Computed values

* KRbTe3 (space group Pmmn): r²SCAN total magnetic moment per atom 0.00 μB/atom
* SbTeI (space group C2/m): HSE06 calculated E_g^dir 1.70 eV
* Sr2TlO3Cl (space group P-6m2): r²SCAN volume 19.8 Å3/atom
* Be6LiH13 (space group C2/c): r²SCAN crystallographic density D_x 0.76 g/cc, energy above the convex hull of competing phases 14 meV atom⁻¹